Computed values

With r2SCAN, quasi-harmonic to first order, we obtain for stannite Cu2HgSnTe4 an α$_V$/3 at 300 K (r2SCAN) of 10.6 ×10⁻⁶ K⁻¹, a r²SCAN mean coefficient of linear thermal expansion (CLTE) between 300 and 1000 K of 11.1 ×10⁻⁶ K⁻¹, a r2SCAN-calculated mean Grüneisen constant at 300 K of 1.15 and a (∂P/∂T)_V at 300 K (r2SCAN) of 1.53 MPa/K.
With HSE06, we obtain for corundum-type Mg$_4$Ta$_2$O$_9$ (P$\bar{3}$c1, no. 165) a κ$_L$ along the highest-κ$_L$ direction (BTE, HSE06, 300 K) of 7.84 W m⁻¹ K⁻¹.
With r2SCANh, we obtain for spinel CdRh$_2$O$_4$ a theoretical minimum vertical gap between the valence and conduction bands of 2.28 eV, a ρ of 7.55 g cm⁻³ and a ΔE vs. competing phases of -75 meV atom⁻¹.
Calculations on BiScO3 (R3c) with HSE06 yield a theoretical minimum vertical gap between the valence and conduction bands of 4.49 eV, a theoretical energy gap including spin-orbit interaction of 4.07 eV, a ρ of 7.19 g cm⁻³ and a ΔE vs. competing phases of 37 meV atom⁻¹.
With strained cells' levels (r2SCAN, without spin-orbit coupling), we obtain for BiScS$_3$ (R3c, no. 161) a conduction-band deformation potential of 1.4 eV.
With r2SCAN+D4, we obtain for 1T-SiTe$_2$ (P$\bar{3}$m1, no. 164) a bulk modulus B$_0$ of 31 GPa.
Calculations on beta-TeO$_3$ with HSE06, of the electrons alone, at long wavelengths yield a Δn of 0.071 and an index of refraction of 2.033.
With r2SCAN+rVV10, we obtain for Mg$_2$Sn$_2$As$_3$P (C2, no. 5) a LTC in the direction of easiest heat flow at 300 K from the phonon Boltzmann equation at the r2SCAN level of 13.24 W m⁻¹ K⁻¹.